When trigonal InTiAsO6 (space group No. 163) is calculated with NEVPT2, the position of the Cr³⁺ ⁴T_2 absorption band is 1.43 eV and the ⁴A2→⁴T1(F) transition energy of Cr³⁺ is 2.30 eV.

When rhombohedral Al2V2Re2O15 (space group No. 166) is calculated with NEVPT2, the position of the Cr³⁺ ⁴T_2 absorption band is 1.90 eV and the ⁴A2→⁴T1(F) transition energy of Cr³⁺ is 2.88 eV.